| crystal | symmetry | case | functional | remark | result |
|---|---|---|---|---|---|
| CaPdZn11 | P-1 | Ag_Zn (next to 1 Ca, 1 Pd and 12 Zn), 1 out of 22 | PBEsol | - | density of states within about 0.4 eV of the Fermi level 0.331 states/eV per atom |
| TaMnCo2 | Fm-3m | Mo_Mn, 1 out of 8 | LDA | - | density of states within about 0.4 eV of the Fermi level 1.104 states/eV per atom; spin polarisation near the Fermi level -9.53 %; net spin moment of the cell 42.86 μB; largest spin moment on one atom 3.244 μB |
| La2CrAl3 | P63/mmc | - | N12 | - | density of states within about 0.4 eV of the Fermi level 0.801 states/eV per atom; spin polarisation near the Fermi level -7.71 %; largest spin moment on one atom 2.752 μB |
| Ca3Pd8Au | R3m | Zn_Au, 1 out of 4 | r2SCAN | - | density of states within about 0.4 eV of the Fermi level 0.517 states/eV per atom |
| Ta2NbCN2 | P3m1 | Mo_Nb, 1 out of 4 | PBEsol | - | density of states within about 0.4 eV of the Fermi level 0.370 states/eV per atom |
| ordered Hf0.25Zr0.25Ti0.5N | R-3m | - | HSE06 | - | density of states within about 0.4 eV of the Fermi level 0.314 states/eV per atom |
| Nb3Au2 | I4/mmm | - | r²SCAN+SOC | - | density of states within about 0.4 eV of the Fermi level 0.627 states/eV per atom |
| Hf5TiC6 | P4/mmm | Y_Hf (site 3 of 3), 1 out of 20 | r²SCAN+SOC | - | density of states within about 0.4 eV of the Fermi level 0.135 states/eV per atom |
| Au2Cu2Sn | P4/mbm | - | r2SCAN | - | density of states within about 0.4 eV of the Fermi level 0.260 states/eV per atom |
| PdNiAu2Sn4 | P2/m | - | PBEsol | - | density of states within about 0.4 eV of the Fermi level 0.413 states/eV per atom |
| In2Ga2SeTe3 | Cm | - | PBEsol | - | density of states within about 0.4 eV of the Fermi level 0.400 states/eV per atom |
| Ta2Pt | I4/mcm | Nb_Ta, 1 out of 16 | v2-sregTM | - | density of states within about 0.4 eV of the Fermi level 0.753 states/eV per atom |
| D022 titanium trialuminide | - | vanadium incorporated on the titanium sublattice, 1 out of 9 | HSE06 | - | density of states within about 0.4 eV of the Fermi level 0.325 states/eV per atom |
| MgPt2Ga | P63/mmc | Pt_i⁰, 32 atoms/cell | OFR2 | - | density of states within about 0.4 eV of the Fermi level 0.362 states/eV per atom |
| Co2FeNi | Pmm2 | - | WC | - | density of states within about 0.4 eV of the Fermi level 1.049 states/eV per atom; spin polarisation near the Fermi level -46.13 %; largest spin moment on one atom 2.449 μB |
| ordered CuIn1.5Ga0.5Te4 | F222 | - | mBEEF | - | density of states within about 0.4 eV of the Fermi level 0.578 states/eV per atom |
| Sr2Ir3AgGa4 | P-4m2 | O_i⁰, 30 atoms/cell | HSE06 | - | density of states within about 0.4 eV of the Fermi level 0.352 states/eV per atom |
| Ca2IrGaO6 | C2/m | Ge_Ga, 1 out of 4 | MS0 | - | density of states within about 0.4 eV of the Fermi level 0.356 states/eV per atom; spin polarisation near the Fermi level -59.59 %; net spin moment of the cell 6.966 μB; largest spin moment on one atom 1.005 μB |
| Sc2Ru12P7 | P-6 | neutral Sc vacancy (15-fold site), 42-atom cell | SG4 | - | density of states within about 0.4 eV of the Fermi level 0.617 states/eV per atom |
| Co3Ni5 | Pmm2 | - | optPBE-vdW | - | density of states within about 0.4 eV of the Fermi level 1.265 states/eV per atom; spin polarisation near the Fermi level -65.66 %; largest spin moment on one atom 1.675 μB |
| Cu3Au-type VIr3 | - | Mg_V, x_Mg = 12.5% | LDA | - | density of states within about 0.4 eV of the Fermi level 0.653 states/eV per atom |
| VMnIr2 | P4/mmm | Ir_V⁰, 32 atoms/cell | r²SCAN+rVV10 | doubtful | density of states within about 0.4 eV of the Fermi level 0.845 states/eV per atom; spin polarisation near the Fermi level -19.15 %; net spin moment of the cell 13.56 μB; largest spin moment on one atom 3.217 μB |
| HfGe2 (hafnium digermanide) | P3212 | Zr_Hf, 1 out of 9 | PBEsol | - | density of states within about 0.4 eV of the Fermi level 0.369 states/eV per atom |
| Heusler MnFe2Si | - | As_Fe, 1 out of 16 | optPBE-vdW | doubtful | density of states within about 0.4 eV of the Fermi level 0.825 states/eV per atom; spin polarisation near the Fermi level 72.90 %; net spin moment of the cell 27 μB; largest spin moment on one atom 2.517 μB |